DFT results

| crystal | space group | measured | functional | result |
|---|---|---|---|---|
| LuAg | Pm-3m | - | r²SCAN | ρ 10.62 g/cm³; energy above the convex hull of competing phases -51 meV per atom; cohesive energy (E_coh) 3.91 eV/atom; DOS at the Fermi level 0.53 per eV per atom |
| HfSi | Fm-3m | HfSi (Pnma): density 10.28 g/cm³ (X-ray) | GGA-PBE | ρ 8.93 g/cm³; energy above the convex hull of competing phases 251 meV per atom; cohesive energy (E_coh) 6.05 eV/atom; DOS at the Fermi level 0.25 per eV per atom |
| AgInOCl2 | Cmcm | - | r²SCAN+rVV10 | ρ 5.14 g/cm³; energy above the convex hull of competing phases 23 meV per atom; cohesive energy (E_coh) 3.53 eV/atom |
| NbSeI3 | C2/c | - | r²SCAN+D4 | ρ 5.29 g/cm³; energy above the convex hull of competing phases 2 meV per atom |
| Bi2TcO5 | C2/m | - | HSE | ρ 8.31 g/cm³ |
| GaSeBr | Pnma | GaSeBr (phase not stated): density 3.96 g/cm³ | r²SCAN+rVV10 | ρ 4.64 g/cm³; energy above the convex hull of competing phases -39 meV per atom; cohesive energy (E_coh) 3.24 eV/atom |
| Na2ZnSn2S6 | Fdd2 | density 3.239 g/cm³ (orthorhombic, calculated from X-ray cell) | r²SCAN+rVV10 | ρ 3.25 g/cm³; energy above the convex hull of competing phases 45 meV per atom; cohesive energy (E_coh) 3.52 eV/atom |
| Sc2Rh3Sn3 | P63/mcm | - | GGA-PBE | ρ 8.04 g/cm³; energy above the convex hull of competing phases 115 meV per atom; cohesive energy (E_coh) 5.01 eV/atom; DOS at the Fermi level 0.63 per eV per atom |
| Rb4SnSeCl4 | P2_1/m | - | r²SCAN+rVV10 | ρ 3.33 g/cm³; energy above the convex hull of competing phases 57 meV per atom; cohesive energy (E_coh) 3.34 eV/atom |
| Tl4TeO5 | P-1 | - | r²SCAN+rVV10 | ρ 9.45 g/cm³; cohesive energy (E_coh) 3.57 eV/atom |
| AgCaF4 | I4/mcm | - | r²SCAN | ρ 4.53 g/cm³; energy above the convex hull of competing phases -12 meV per atom; cohesive energy (E_coh) 4.21 eV/atom |
| Ba2ScInS5 | Cmc2_1 | - | GGA-PBE | ρ 4.17 g/cm³; cohesive energy (E_coh) 4.52 eV/atom |
| Na2ZnO2 | C2/c | - | r²SCAN+U | ρ 3.62 g/cm³; energy above the convex hull of competing phases 9 meV per atom |
| KAl(CO3)2 | R-3 | - | GGA-PBE | ρ 2.60 g/cm³; energy above the convex hull of competing phases -42 meV per atom; cohesive energy (E_coh) 5.81 eV/atom |
| Li4MnCl5 | P4/nmm | - | r²SCAN+U+rVV10 | ρ 2.51 g/cm³; energy above the convex hull of competing phases 116 meV per atom; DOS at the Fermi level 0.02 per eV per atom |
| Sr3MoO6 | P-1 | - | r²SCAN | ρ 5.14 g/cm³; energy above the convex hull of competing phases 31 meV per atom; cohesive energy (E_coh) 5.65 eV/atom |
| CsLiCl2 | P4/nmm | - | optB86b-vdW | ρ 3.16 g/cm³; energy above the convex hull of competing phases 0 meV per atom |
| InAlSe3 | R3m | - | r²SCAN+rVV10 | ρ 4.97 g/cm³; energy above the convex hull of competing phases 30 meV per atom; cohesive energy (E_coh) 3.72 eV/atom |
| TaFe5Al2 | I41md | - | r²SCAN | ρ 8.34 g/cm³; energy above the convex hull of competing phases 92 meV per atom; cohesive energy (E_coh) 4.95 eV/atom; DOS at the Fermi level 0.51 per eV per atom |
| CaAuBi | P6_3mc | - | r²SCAN | ρ 9.16 g/cm³; energy above the convex hull of competing phases 33 meV per atom; cohesive energy (E_coh) 3.38 eV/atom; DOS at the Fermi level 0.07 per eV per atom |
| LiLuO2 | I4_1/amd | - | r²SCAN | ρ 7.45 g/cm³; energy above the convex hull of competing phases 8 meV per atom; cohesive energy (E_coh) 6.03 eV/atom |
| Pa2CoP2 | P6_3/mmc | - | r²SCAN | ρ 10.40 g/cm³; energy above the convex hull of competing phases -9 meV per atom; cohesive energy (E_coh) 6.10 eV/atom; DOS at the Fermi level 0.92 per eV per atom |
| CuGaSi2P4 | I-42m | - | r²SCAN+rVV10 | ρ 3.57 g/cm³; energy above the convex hull of competing phases 12 meV per atom; cohesive energy (E_coh) 4.19 eV/atom |
| α-CoSO4 | - | density 3.86 g/cm³ (α, 298 K, crystallographic) | r²SCAN+U | ρ 3.84 g/cm³ |
| BaScCu2P2 | P-3m1 | - | r²SCAN | ρ 5.42 g/cm³; cohesive energy (E_coh) 4.36 eV/atom; DOS at the Fermi level 0.556 per eV per atom |
| U3MoSb5 | P6_3/mcm | - | r²SCAN+rVV10 | ρ 10.43 g/cm³; cohesive energy (E_coh) 4.69 eV/atom; DOS at the Fermi level 0.57 per eV per atom |
| CaIr2P2 | P3_221 | - | r²SCAN | ρ 9.07 g/cm³; cohesive energy (E_coh) 5.64 eV/atom |
| IrSiS | P2_1/c | - | r²SCAN+rVV10 | ρ 8.95 g/cm³; energy above the convex hull of competing phases 73 meV per atom; cohesive energy (E_coh) 5.81 eV/atom |
| SrCrVO5 | C2/c | - | r²SCAN+U | ρ 4.37 g/cm³ |
| LiMnNiSi | P4/nmm | - | r²SCAN | ρ 5.08 g/cm³; energy above the convex hull of competing phases 149 meV per atom; cohesive energy (E_coh) 3.80 eV/atom; DOS at the Fermi level 0.31 per eV per atom |
| La5Bi3Br | P6_3/mcm | - | r²SCAN | ρ 8.11 g/cm³; energy above the convex hull of competing phases -41 meV per atom; cohesive energy (E_coh) 4.37 eV/atom; DOS at the Fermi level 0.63 per eV per atom |
| α-quartz SiO2 | - | density 2.65 g/cm³ (β-quartz (low-temperature, trigonal), 298 K), cohesive energy 1857 kJ/mol (α-quartz, 298 K, atomisation enthalpy at 25 °C) | r²SCAN | ρ 2.64 g/cm³; energy above the convex hull of competing phases -390 meV per atom; cohesive energy (E_coh) 6.47 eV/atom |